{"compound": "MgO2Zn", "space_group": "Cm", "system": "uniaxial strain ∥ [010]: -2.4%", "method": "r²SCAN", "maximum distance from Zn to its first-shell neighbors [angstrom]": 1.983, "mean ε_trans [%]": 0.823}
{"compound": "O3SiZn", "space_group": "Cm", "system": "ε_biax = -2% in the (001) plane", "method": "PBEsol", "maximum distance from Zn to its first-shell neighbors [angstrom]": 2.204, "(001) out-of-plane strain [%]": 1.507}